Calculated properties

We ran G₀W₀@r²SCAN, with spin-orbit coupling where it matters, averaged at 300 K, over all directions on ZnTiN2 (Pna21) and found that its average hole effective mass (G0W0) is 1.69 m_0.
We ran r2SCAN on the (01-18) surface of Ho4BS3 (R-3m) and found that its work function φ is 2.83 eV.